Calculated properties

## cubic VRuRhZn in F4̄3m
DFT-PBEsol results
remark: without LO-TO splitting
highest Γ-point phonon frequency: 238 cm^-1

## In4P3As in P3m1, +0.8% uniaxial strain along [0001]
GFN1-xTB (tight binding) results
remark: without LO-TO splitting
highest Γ-point phonon frequency: 343 cm^-1